formula; space group; system; theory; remark; net spin on all the Ni atoms [electrons]; net spin on all the Si atoms [electrons]; net spin on all the Zn atoms [electrons]
diamond cubic Si; #227; Zn(Si)-Ni(i) associate, charge state 0, S = 1, approximately C_3v symmetry; hybrid DFT (HSE06); the ground state is unsure; 0.87; 0.97; 0.16